Computed values

When monoclinic CoCu<sub>4</sub>In (space group Pm) is calculated with MACE-MPA-0 (machine-learned potential), the volume is 13 Å³/atom.